DFT results

PBEsol predicts that Au2Zr (I4/mmm) has a density of electronic states g(E) within roughly 0.2 eV on either side of the Fermi level of 0.545 states/eV per atom and a ⟨v_F⟩ of 2.422 10⁵ m/s.

LDA gives WTaS2Se2 (C2/m) an average volume per atom of 18.8 Å3/atom.

PET-OMAD-S (machine-learned potential) gives HgCdSeTe (R3m) (uniaxial ε_[0001] = +1%, ε_⊥ = 0) a strain energy of 0.709 meV atom⁻¹ and a uniaxial tensile stress (negative in compression) of 0.716 GPa.

PBE+U gives Ni6TlYO8 (Pm-3) a net magnetic moment μ of 0.59 μ_B/atom.

r2SCAN gives NiCo2RuSi8 (Cm) (ε_[001] = +2%, uniaxial) a density of electronic states g(E) within roughly 0.4 eV on either side of the Fermi level of 0.321 states/eV per atom.

rev-vdW-DF2 gives PbZnS2 (P4mm) (external pressure of 2 GPa) an average volume per atom of 21.6 Å3/atom.

PBE+U predicts that NiInCa2O5 (Ima2) has an a-axis length of 15.62 angstrom, a cell length b of 5.705 angstrom and a lattice parameter c of 5.278 angstrom.

MACE-MPA-0 (machine-learned potential) gives CuPt-ordered InGaSb2 (R3m) (at 4 GPa) (remark: without LO-TO splitting) a highest Γ-point phonon frequency of 214 cm^-1.

PBEsol gives CoAl4 (I4/m) an a-axis length of 6.059 angstrom, a lattice parameter c of 3.769 angstrom, a volumetric mass density of 4.005 g/cc and an average nearest-neighbor distance ⟨d_NN⟩ of 2.638 angstrom.

PBEsol predicts that GaAlN2 (P3m1) has a G_VRH of 113.0 GPa, a modulus of elasticity (Hill average) of 284.4 GPa, an elastic constant C11 of 363.3 GPa, an elastic constant C12 of 132.7 GPa and an elastic constant C13 of 97.58 GPa.

PBEsol predicts that Sr2HfTiO6 (P4/mmm) (+3% uniaxial strain along [100], other dimensions held) has an average nearest-neighbor distance ⟨d_NN⟩ of 2.153 angstrom, a shortest Hf nearest-neighbour distance of 2.009 angstrom and a maximum first-shell Hf–neighbour separation r_max of 2.076 angstrom.

PW91 gives Cd6S3SeTe2 (P3m1) (remark: doubtful: it includes the strain energy of another functional's geometry) a ΔH_f of -0.55 eV atom⁻¹.

PBEsol gives FeBiLaScO6 (R3) (+1.6% equibiaxial strain in (0001)) an average volume per atom of 13.0 Å3/atom.

PBEsol gives C7Si5 (P3m1) a ΔH_f of 0.41 eV atom⁻¹.

PBE gives CoGe2TeO6 (Fm-3m) a volumetric mass density of 5.773 g/cc, an a-axis length of 7.896 angstrom and an avg. NN distance at the Ge site (12 neighbors) of 2.792 angstrom.

r2SCAN predicts that AgMo (Pm-3m) has an average volume per atom of 16.4 Å3/atom.

PET-OMat-S (machine-learned potential) gives BiLiS2 (R-3m) an elastic constant C44 of 18.42 GPa, a Hill-averaged Poisson ratio of 0.277, a polycrystalline longitudinal sound velocity of 3.710 km s⁻¹, an aggregate shear-wave velocity V_S of 2.061 km s⁻¹ and a Debye temperature (elastic) of 245.0 K.

PBEsol predicts that Pd2BaSb2 (P4/mmm) has an a-axis length of 4.498 angstrom, a lattice parameter c of 6.096 angstrom, a volumetric mass density of 7.994 g/cc, an average nearest-neighbor distance ⟨d_NN⟩ of 2.868 angstrom, a shortest Sb nearest-neighbour distance of 2.700 angstrom and a maximum first-shell Sb–neighbour separation r_max of 3.109 angstrom.

HSE06 gives AlInSc2N4 (Pmmm) (external pressure of 20 GPa) a computed minimum direct energy gap of 1.910 eV.

r2SCAN+rVV10 gives cubic ZrO2 (Fm-3m) a m_e* of 0.84 mₑ.

PBEsol gives SiSn (P3m1) (+2% equibiaxial strain in (11-20)) a strain along the (11-20) plane normal of -1.408 %.

PBE predicts that Cd2Mn9Ho (P63/mmc) has an a-axis length of 5.096 angstrom and a lattice parameter c of 15.76 angstrom.

vdW-DF-cx predicts that IrCoTa (Imma) (remark: doubtful: the smearing may have much effect on the result) has a net magnetic moment μ of 0.03 μ_B/atom.

PBE predicts that a free-standing 2D crystal of HfSSe has a m_e* of 0.38 mₑ.